Computed values

## F/a-Al2O3 at 7.2 F atoms nm⁻², C atom (bonded to 2 H, C and Al; one of 2 alike) of intact adsorbed AlEt3, areal coverage of 0.90 per square nanometer
r2SCAN on r2SCAN+rVV10 geometries results
remark: one small patch, and a learned potential made the glass; the surface is metastable, as it has a lower form; partly dissociated, with a bond stretched by over 18%; a bond of the surface opens
ground-state QTAIM charge of C: -0.68 e
Bader charge on C in the core-hole state, including the charge of the hole: -1.33 e
screening electrons gained by the adsorbate with the core hole (Bader count, which overstates charge transfer): 0.07
range of initial-state C 1s core-level shifts among like atoms (max − min): 0.15 eV

## hexagonal SrAg5 [P6/mmm, hexagonal]
r2SCAN results
remark: not checked against measurements
EPC constant λ: 0.279
transport electron-phonon coupling constant λtr along a: 0.268
transport electron-phonon coupling strength λtr for current along c: 0.267
ωln (log-averaged phonon frequency): 8.46 meV

## hydrogen-terminated Si(001)-2×1 surface with SB steps in the non-rebonded configuration, reaction Cl(g) + H* → HCl(g) (abstraction by a radical) at a surface Si atom at a step's edge, A = 4.73 nm² per surface cell
transition-state theory on rev-vdW-DF2//r2SCAN+rVV10 results
remark: r2SCAN+rVV10 missed its lab check on barriers; a barrierless path may exist; an electron probably moves on adsorption; other bonds change too; the surface has already gained unpaired spins
log10 of the rate constant in s⁻¹ from the adsorbed state at 400 °C: 7.9
log10 of the rate constant in s⁻¹ from the adsorbed state at 600 °C: 9.4
log10 of the rate constant in s⁻¹ from the adsorbed state at 800 °C: 10.3
log10 of the rate constant in s⁻¹ from the adsorbed state at 1000 °C: 10.9

## TiI4 + (CH3)3CNH2 → Ti((CH3)3CNH)I3 + HI (protonolysis, gas phase)
ωB97X-D3(BJ) results
entropy of reaction at 298 K and 1 bar: -3.1 J/(mol K)
zero-point vibrational energy contribution to the heat of reaction: -16.2 kJ mol⁻¹

## gaseous GaCl(NH3), name: amminechlorogallium
PBE0-D3(BJ)//ωB97X-D3(BJ) results
remark: not checked against measurements; the ion is at best metastable; a dipole-bound anion wouldn't show in this basis
adiabatic electron affinity (optimised anion fragmented but still loosely held together): 0.08 eV

## splitting of surface-bound SiH into hydrogen and silicon adatoms on the (111) face of rhodium already carrying 7.0 SiCl per square nanometer, in-plane cell area 1.01 nm²
RPBE//rev-vdW-DF2 results
remark: the barrier may be too high, as the path starts above the reactants' lowest state; the layer rearranges into a higher form than its reference, and a lower one may exist
transition-state energy relative to the adsorbed reactant: 1.05 eV
reverse barrier height, Eb,rev, from products at infinite separation on the surface: 0.84 eV

## boron interstitial embedded in the layer of an unsupported 2H-MoTe2 monolayer
rev-vdW-DF2 results
remark: not checked against measurements
E_form of the neutral defect relative to bulk α-B: 1.41 eV

## bare (110) face of tungsten, reaction Ru(tmm)(CO)3 → C7H5O3Ru* + H* (by C-H scission; Ru(tmm)(CO)3 = tricarbonyl(trimethylenemethane)ruthenium) at a full inhibitor layer of butanethiol (bound by BuSH → C4H9* + S* + ½ H2; 2.7 per nm²), A = 1.48 nm² per cell
r2SCAN+rVV10 results
remark: not checked against measurements; an unconfirmed saddle; the inhibitors move aside, over an unknown barrier
apparent barrier (transition state vs. separated reactants): 0.58 eV
activation barrier from the adsorbed state: 1.18 eV
inhibitor-induced shift in transition-state energy (inhibited minus uninhibited surface, each at its best site): 6.36 eV

## gas-phase dissociative electron attachment e⁻ + Ga(OEt)2 → Ga(OEt) + OEt⁻
PBE0-D3(BJ)//ωB97X-D3(BJ) results
remark: not checked against measurements
0 K thermochemical threshold energy: -0.02 eV

## β-Si3N4, Y_Si center, charge -2, spin 1/2, about Cs symmetry, nucleus: N with 3 Si at 1.71 to 1.76 Å, 3.25 Å from the atom with the most spin
PBEsol on HSE06 geometries results
remark: this charge is never the stable one
¹⁴N isotropic hyperfine coupling constant: 43.5 MHz
dipolar hyperfine coupling T of ¹⁴N (A∥ = A_iso + 2T): 1.87 MHz
¹⁴N quadrupole coupling constant e²qQ/h: -1.84 MHz
local spin population from Voronoi analysis: 0.070 electrons

## the gas-phase reaction SiH2Me2 + NH3 → SiH2Me(NH2) + CH4
transition-state theory on CCSD(T)//PBE0-D3(BJ) results
remark: not checked against measurements; the barrier from the reactants' complex may be much higher
base-10 logarithm of the per-molecule reaction rate in s⁻¹ at 200 °C and p(co-reactant) = 100 Pa: -20.6
base-10 logarithm of the per-molecule reaction rate in s⁻¹ at 300 °C and p(co-reactant) = 100 Pa: -16.4
base-10 logarithm of the per-molecule reaction rate in s⁻¹ at 400 °C and p(co-reactant) = 100 Pa: -13.5

## first TS in the Si-Ge bond-breaking reaction of OH⁻(aq) with the SiGe model cluster Si(GeH3)2F-GeH3, 3 further explicit waters, etchant at 1 mol/L, associative path; at this point: Si-O forms and 2 H transfers
B3LYP-D4/C-PCM results
length of the Si–Ge bond to the leaving group: 2.392 Å
modulus of the imaginary frequency ωi: 894 cm-1
r(Si–O, forming): 2.549 Å
angle between the incoming and leaving groups at the reaction center: 78 °

## adsorbate-free Mo (110) facet, C atom (bonded to 2 H and 2 C; C-C 1.51 to 1.52 Å) of intact adsorbed BuNH2, areal coverage of 0.89 per square nanometer
r2SCAN on r2SCAN+rVV10 geometries results
ground-state QTAIM charge of C: 0.05 e
Bader charge on C in the core-hole state, including the charge of the hole: -1.10 e
screening electrons gained by the adsorbate with the core hole (Bader count, which overstates charge transfer): 0.40

## amorphous In-Ga-Zn-O (In:Ga:Zn = 1:2:1), Ga atom (neighbours O at 1.81, 1.86 and 1.88 Å; H at 1.58 Å; nearest metal In at 3.04 Å; 1.58 Å from the defect) at an O vacancy holding one H (charge -1; as H on metal; the missing O was bonded to 1 In and 2 Ga; nearest metals Ga at 1.9 Å, In at 2.5 Å, Ga at 2.7 Å, In at 3.0 Å and In at 3.6 Å)
LAK on r2SCAN geometries results
remark: such values missed their lab check; a learned potential made the glass; metals trap two of the electrons, and in HSE06 such forms are almost never as stable as charge +1; includes a lasting rearrangement of the glass
⁷¹Ga quadrupolar coupling constant C_Q: 22.8 MHz
ηQ: 0.57

## cubic Cu [Fm-3m, cubic], substitutional Co on the Cu site at the 1/2⟨110⟩ 60° dislocation, 1/2⟨110⟩(111) slip system, dislocation line along ⟨110⟩, one defect every 7.6 Å along the dislocation
RPBE on PBEsol geometries results
remark: the same calculation in r2SCAN missed its lab check; only the best place tried, as it's hardly bound or is repelled
binding energy to the dislocation (positive = attractive): 0.03 eV

## gaseous RuO2F, name: fluorodioxoruthenium
binary-encounter-Bethe (BEB) theory on Hartree-Fock orbitals with an ωB97M-V threshold results
remark: not checked against measurements; its ionization threshold is unsure; Hartree-Fock's electronic state may differ from DFT's
electron collisional ionisation rate coefficient in a Maxwellian plasma with kT_e = 2 eV: 4.8e-17 m³/s
electron collisional ionisation rate coefficient in a Maxwellian plasma with kT_e = 3 eV: 5.4e-16 m³/s
electron collisional ionisation rate coefficient in a Maxwellian plasma with kT_e = 5 eV: 4.9e-15 m³/s
electron collisional ionisation rate coefficient in a Maxwellian plasma with kT_e = 10 eV: 3.4e-14 m³/s

## amorphous indium-gallium oxide (2:1 In:Ga), In atom (bonded to 5 O; 3.28 Å from the defect) at interstitial H (charge -1; as a hydroxyl; nearest metals Ga at 2.4 Å, In at 2.7 Å, In at 2.8 Å, In at 2.8 Å and In at 3.2 Å)
r2SCAN results
remark: not checked against measurements; a learned potential made the glass; it may ionize in a larger cell; metals trap two of the electrons, and in HSE06 such forms are almost never as stable as charge +1; without the cell's charged background, about 0.2 eV higher per unit of positive charge; with the core hole its sign may differ
initial-state In 1s core-level binding energy shift relative to the In average in the defect-free film: -0.44 eV
initial-state ΔBE(In 1s) vs. the same atom without the defect: 0.22 eV

## Si(100)-(2×1) surface with every surface dimer terminated by one I per atom, etch step (*Si)2(*SiI)SiI + I(g) → (*Si)2SiI2 + *SiI• (I• breaking the Si-Si dimer bond), surface area of 1.18 nm² per cell
r2SCAN+rVV10 results
remark: includes the strain of a crowded layer; the saddle may be that of another motion
ZPVE correction to the activation barrier from the adsorbed state: 0.00 eV

## the reaction CH3N* → CH2N* + H* on Si-terminated TiSi(210) (axes b < c < a)
harmonic transition-state theory on RPBE//rev-vdW-DF2 results
log10 of the forward rate coefficient in s⁻¹ at 200 °C: 4.2
log10 of the forward rate coefficient in s⁻¹ at 300 °C: 5.6
log10 of the forward rate coefficient in s⁻¹ at 400 °C: 6.7
300 °C reverse rate constant per site at unit coverages, log10(k/s⁻¹): 11.4

## otherwise clean silicon(001)-2×1 with one carbon atom bonded to the first atom as its dimer partner, reaction H* + H* → H2(g) (recombinative desorption) at neighbouring atoms of two dimers in one row (Si-H and Si-H), A = 2.36 nm² per surface cell
transition-state theory on RPBE//r2SCAN+rVV10 results
remark: r2SCAN+rVV10 missed its lab check on barriers
log10 of the rate constant in s⁻¹ at 400 °C: -0.9
log10 of the rate constant in s⁻¹ at 600 °C: 2.4
log10 of the rate constant in s⁻¹ at 800 °C: 4.4
log10 of the rate constant in s⁻¹ at 1000 °C: 5.9

## B3 AlP, Mo_i center
G0W0@r2SCAN + r2SCAN relaxation energies results
remark: a lower state may be missing; less sure for a partly filled d or f shell; not converged with the cell's size; not checked against measurements
charge-state transition level (+1/0) referenced to the VBM: 1.42 eV

## monoclinic HfO2, V_Hf center, spin state with total moment 1 μB for defect charge +1 and 0 μB for defect charge 0
DD-r2SCAN results
remark: the same atoms are lower as another defect
charge-state transition level (+1/0) referenced to the VBM: 1.23 eV
charge-state transition level (+1/0) under the CBM: 5.35 eV

## amorphous In-Ga-Zn oxide (In:Ga:Zn = 10:1:1), O atom (bonded to 4 In; 3.58 Å from the defect) at interstitial H (charge +1; as a hydroxyl; nearest metals In at 2.6 Å, In at 2.7 Å, In at 2.7 Å, Ga at 2.9 Å and In at 3.0 Å)
HSE06 on r2SCAN geometries results
remark: such values missed their lab check; a learned potential made the glass
¹⁷O quadrupolar coupling constant C_Q: -2.83 MHz

## the gas-phase dissociative electron attachment e⁻ + SbEt → Sb + C2H5⁻
CCSD(T)//ωB97X-D3(BJ) results
remark: not checked against measurements
0 K thermochemical threshold energy: 2.06 eV

## diamond (C), Ga_C center, q = -1, n_def = 1 × 10²⁰ cm⁻³, no scattering by free carriers
r2SCAN + T-matrix and Boltzmann transport results
remark: this method missed its lab check on dopants that give free carriers
mean phonon-defect scattering rate τ⁻¹ at 4 THz from the force-constant perturbation VK alone: 0.094 ns⁻¹
mean phonon-defect scattering rate τ⁻¹ at 6 THz from the force-constant perturbation VK alone: 0.50 ns⁻¹
mean phonon-defect scattering rate τ⁻¹ at 8 THz from the force-constant perturbation VK alone: 1.7 ns⁻¹
mean phonon-defect scattering rate τ⁻¹ at 12 THz from the force-constant perturbation VK alone: 14 ns⁻¹
mean phonon-defect scattering rate τ⁻¹ at 16 THz from the force-constant perturbation VK alone: 110 ns⁻¹
mean phonon-defect scattering rate τ⁻¹ at 24 THz from the force-constant perturbation VK alone: 81 ns⁻¹

## Se–Os pair (neutral atoms, isolated), lowest-lying state found, measured from the free-atom dissociation limit
scalar-relativistic LDA results
remark: not checked against measurements
interaction energy at a separation of 0.8 Å: 521.6 eV
interaction energy at a separation of 0.9 Å: 318.8 eV
interaction energy at a separation of 1 Å: 197.8 eV

## amorphous HfO2 on amorphous InGaZn4O7, O atom (bonded to 1 H at 0.97 Å, 1 Zn at 1.99 Å and 2 Hf at 2.23 to 2.75 Å; bonded to the added H; 0.1 Å into the amorphous InGaZn4O7 from the interface) at an O vacancy with added 2 H (charge +2; 0.1 Å into the amorphous InGaZn4O7 from the interface) in a stack
PBEsol ΔSCF on HSE06 geometries results
remark: atoms' shifts narrowly missed their lab check; one small model of the interface; includes a wider rearrangement of the stack
defect-induced shift in the O 1s binding energy of the same atom: 2.04 eV
initial-state contribution to the O 1s core-level shift relative to the same atom without the defect: 1.36 eV
core-hole screening contribution to the O 1s shift with respect to the same atom in the absence of the defect: 0.68 eV

## the gas-phase dissociative ionization e⁻ + GeMe2Br2 → GeMeBr2⁺ + CH3 + 2 e⁻
ωB97M-V//ωB97X-D3(BJ) results
remark: not checked against measurements
0 K thermochemical threshold energy: 10.77 eV

## the reaction TaF5* + H* → TaF4* + HF* on N-terminated ε-TaN(10-11)
harmonic transition-state theory on optB88-vdW//rev-vdW-DF2 results
remark: the same calculation in rev-vdW-DF2 missed its lab check on barriers; a lower path, on which other bonds change too, may exist; only an estimate, as no saddle converged; a reactant or product has no intact minimum
200 °C forward rate constant per site at unit coverages, log10(k/s⁻¹): -18.4
300 °C forward rate constant per site at unit coverages, log10(k/s⁻¹): -12.8
400 °C forward rate constant per site at unit coverages, log10(k/s⁻¹): -8.9

## gaseous TaMe5⁻, doublet, anion of: pentamethyltantalum
ωB97X-D3(BJ) results
distance from the Ta centre to the nearest ligand C atom: 2.196 Å
center-to-ligand d_max(Ta–C): 2.262 Å
minimum C-Ta-C angle: 81 °
maximum C-Ta-C angle: 150 °

## cubic ZrC [Fm-3m, cubic], vacancy-mediated migration of Cu, on the C sublattice, in a pair with one C vacancy
PBEsol on r2SCAN geometries results
remark: not checked against measurements
Eb(solute–vacancy), with Eb > 0 for attraction: 0.11 eV

## polar orthorhombic (Pca21) Hf0.5Zr0.5O2 with Ba on 6.25% of the cation sites and compensating vacancies on 3.12% of the O sites, (001) film at -2% biaxial strain, one quasi-random Hf15Zr15Ba2O62 cell, single domain, axis 1 the long one and 3 along the polarization as counted from fluorite
PBEsol results
remark: not checked against measurements
C44: 84 GPa
C55: 84 GPa
C66: 115 GPa